First-principles data

Formula	Symmetry	Theory	Remark	Result	observed
CaCoGaSi	Cmcm	r2SCAN meta-GGA	-	shear elastic modulus 61 GPa; Young's modulus 149 GPa	-
Zr$_{2}$Al	I4/mmm	DFT (PBE)	-	density 5.58 g/cm3; energy above the lowest-energy combination of other phases 92 meV/atom; E$_{coh}$ 5.56 eV/atom; DOS(E$_{F}$) 0.86 per eV per atom	Zr2Al (phase not stated): density 5.654 g/cm³ (X-ray density)
(HCl)(C$_{6}$HO$_{2}$Cl$_{3}$)	P1	r2SCAN+D4	-	average volume per atom 15.9 A^3/atom	-
VO(OH)	Pc	r2SCAN+U+rVV10	-	net magnetic moment μ 0.00 μB/atom	-
ν-DyBO$_{3}$	-	HSE06 hybrid DFT	4f levels left out	theoretical minimum direct band gap 7.26 eV	-
Co$_{3}$Fe$_{9}$O$_{16}$	P2	r2SCAN+U	-	maximum local magnetic moment 3.95 μB; saturation magnetic polarisation J$_{s}$ 0.27 T; ferromagnetic stabilization energy relative to the lowest competing magnetic order -185 meV per magnetic atom	-
Rb$_{3}$Hg$_{4}$F$_{12}$	Im$\bar{3}$m	r2SCAN meta-GGA	-	shear elastic modulus 18 GPa; Young's modulus 48 GPa	-
Li$_{4}$Fe$_{3}$GaO$_{8}$	R$\bar{3}$m	r2SCAN+U	-	theoretical minimum direct band gap 1.99 eV	-